hydrogenated amorphous silicon carbide (SiC:H) with 42% H (modelled as Si40C44H60), one triplet O2 molecule, at one cell's lowest site, centred 2.92 Å from the nearest atom of the undisturbed glass, closest contact O to H 2.63 Å, at rest by r2SCAN+rVV10 (remark: the glass is a bond-switching model; the search can miss sites where the gas takes an electron or reacts) → Bader charge of the molecule -0.03 e, share of the free molecule's spin that stays on it 0.99, bond length in the molecule 1.226 Å, largest displacement of an atom of the glass 0.04 Å, strain energy of the glass 0.00 eV